Simulation summary

formula; theory; remark; helper's saddle energy on nitride [eV]; helper's saddle energy on oxide [eV]
HF assisted by trifluoroacetic acid at T = 140 °C and P = 10000 Pa; B3LYP-D3(BJ); the pressure is the additive's, beside 1,000 Pa of HF; -0.45; 0.26